Simulation summary

Task: estimate the DFT-PBEsol result for Cs$_2$InCrI$_2$Cl$_4$ in I4/mmm, tetragonal.
Answer: calculated band gap 0.72 eV